Simulation summary

With r2SCAN, we obtain for LiRh4Al3 in Im-3m a modulus of rigidity of 112 GPa and a Young's modulus of 281 GPa.
With r2SCAN+rVV10, we obtain for Y4AlN3 in P63/mmc a modulus of rigidity of 84 GPa and a Young's modulus of 206 GPa.
With r2SCAN, we obtain for Bi16Sc15ZrS48 in R3 a modulus of rigidity of 23 GPa and a Young's modulus of 62 GPa.
Calculations on K2ZrTe3 in P21/c with r2SCAN+rVV10 yield a modulus of rigidity of 7 GPa and a Young's modulus of 18 GPa.
Calculations on V3PdCu in I4mm with r2SCAN yield a modulus of rigidity of 56 GPa and a Young's modulus of 151 GPa.
With r2SCAN+rVV10, we obtain for Ag2CdSnTe4 in I-4 a modulus of rigidity of 13 GPa and a Young's modulus of 35 GPa.
Calculations on Ti3PtN in Cmcm with r2SCAN yield a modulus of rigidity of 96 GPa and a Young's modulus of 250 GPa.
Calculations on MnO2 in Fd-3m with r2SCAN+U yield a modulus of rigidity of 76 GPa and a Young's modulus of 185 GPa.
With r2SCAN+rVV10, we obtain for Y4Zr3O12 in P-1 a modulus of rigidity of 81 GPa and a Young's modulus of 211 GPa.
With r2SCAN, we obtain for LaRh5P2 in Immm a modulus of rigidity of 69 GPa and a Young's modulus of 185 GPa.
Calculations on ThTiGe3 in P63/mmc with r2SCAN yield a modulus of rigidity of 70 GPa and a Young's modulus of 174 GPa.
With r2SCAN, we obtain for KAuTl in Pnma a modulus of rigidity of 9 GPa and a Young's modulus of 25 GPa.
Calculations on HfMnIr2 in P4/mmm with r2SCAN yield a modulus of rigidity of 101 GPa and a Young's modulus of 263 GPa.
With r2SCAN, we obtain for YCu9Ga2 in I41/amd a modulus of rigidity of 31 GPa and a Young's modulus of 87 GPa.
With r2SCAN, we obtain for Cd3BeTe4 in P-43m a modulus of rigidity of 18 GPa and a Young's modulus of 48 GPa.
With r2SCAN, we obtain for Ti3W in P21/m a modulus of rigidity of 47 GPa and a Young's modulus of 127 GPa.
With r2SCAN, we obtain for Pr6ZnN4 in Cmcm a modulus of rigidity of 49 GPa and a Young's modulus of 123 GPa.
With r2SCAN+rVV10, we obtain for Sn2GeSi in I-42d a modulus of rigidity of 39 GPa and a Young's modulus of 97 GPa.
Calculations on 2H-molybdenum ditelluride in P63/mmc with r2SCAN+rVV10 yield a modulus of rigidity of 30 GPa and a Young's modulus of 71 GPa.
Calculations on Zn5Se4S in I-4 with r2SCAN+rVV10 yield a modulus of rigidity of 31 GPa and a Young's modulus of 81 GPa.
Calculations on La2AlTe in Cmcm with r2SCAN yield a modulus of rigidity of 29 GPa and a Young's modulus of 74 GPa.
With r2SCAN, we obtain for Sr6La2Bi3Sb3 in C2 a modulus of rigidity of 23 GPa and a Young's modulus of 58 GPa.
Calculations on Ti3TaN4 in Pm-3m with r2SCAN yield a modulus of rigidity of 195 GPa and a Young's modulus of 484 GPa.
With r2SCAN+rVV10, we obtain for Rb4MgBr6 in R-3c a modulus of rigidity of 10 GPa and a Young's modulus of 25 GPa.
Calculations on KAu4Sn6 in Fddd with r2SCAN yield a modulus of rigidity of 24 GPa and a Young's modulus of 65 GPa.
Calculations on CdSnGeAsP in P1 with r2SCAN+rVV10 yield a modulus of rigidity of 31 GPa and a Young's modulus of 80 GPa.
With r2SCAN, we obtain for Hf2NiAsP in P63/mmc a modulus of rigidity of 85 GPa and a Young's modulus of 219 GPa.
With r2SCAN+rVV10, we obtain for Hg7Cd24TcTe32 in P-43m a modulus of rigidity of 13 GPa and a Young's modulus of 36 GPa.
With r2SCAN+rVV10, we obtain for cubic perovskite barium metasilicate in Pm-3m a modulus of rigidity of 142 GPa and a Young's modulus of 348 GPa.
With r2SCAN+rVV10, we obtain for MgZrIn2 in I4/mmm a modulus of rigidity of 43 GPa and a Young's modulus of 109 GPa.
Calculations on Lu3Zr4N8 in C2/m with r2SCAN yield a modulus of rigidity of 153 GPa and a Young's modulus of 367 GPa.
With r2SCAN, we obtain for YTh2 in P-6m2 a modulus of rigidity of 33 GPa and a Young's modulus of 81 GPa.